Calculations on the (001) surface of wurtzite-derived Zn2SbN3 with r2SCAN+rVV10 (remark: may be polar) yield a γ_surf of 1.6 J/m2. Calculations on Zn2GdLiGe2 in No. 164 with DFT-r2SCAN (remark: the magnetic order is undecided) yield a maximum local magnetic moment of 7.05 μB, a magnetization of 0.77 T, an abs(P(E_F)) of 39 % and an energy advantage of parallel spin alignment over the best alternative arrangement of 1 meV per magnetic atom. Calculations on WCaF6 in No. 148 with r2SCAN+U yield a V/N of 17 Å³ per atom. With r2SCAN+U, with faces that a learned potential relaxed and DFT didn't, we obtain for BaNi4O8 in R-3m a nanoparticle formation energy ΔE_f at a size of 5 nm, using slab models relaxed only with a machine-learned interatomic potential of -1.151 eV atom⁻¹.